First-principles data

At the PBEsol level, zinc-blende AlP [F-43m] shows an electron effective mass m* of 0.32 mₑ.